DFT results

Within HSE, a vacancy of Sn in rutile SnO2 [P42/mnm] (charge -1, spin 1/2, about C1 symmetry, nucleus: Sn with 6 O at 1.95 to 2.10 Å, 4.43 Å from the atom with the most spin) (remark: the state is in doubt; the isotropic part lacks core polarization) is found to have an a_iso(¹¹⁹Sn) of 14.8 MHz and an axial component b of the tin-119 hyperfine tensor (A∥ = A_iso + 2b) of -0.29 MHz.

Within scalar-relativistic ωB97M-V, the Na–In pair (neutral atoms, isolated) (lowest-energy state found, zero impact parameter, as a function of c.m. collision energy) (remark: not checked against measurements) is found to have a minimum interatomic separation R_min in a collision at 1 eV of 2.195 Å, a minimum interatomic separation R_min in a collision at 3 eV of 1.926 Å, a minimum interatomic separation R_min in a collision at 10 eV of 1.561 Å, a minimum interatomic separation R_min in a collision at 30 eV of 1.269 Å, a minimum interatomic separation R_min in a collision at 100 eV of 0.994 Å and a minimum interatomic separation R_min in a collision at 300 eV of 0.742 Å.